Computed values

RPBE//rev-vdW-DF2 gives SiH2I adsorbed on Si-terminated tetragonal MoSi2(112) (remark: the same calculation in rev-vdW-DF2 missed its lab check) an E_f [SiH4(g)/HI(g)/H2(g) reference] of -1.13 eV.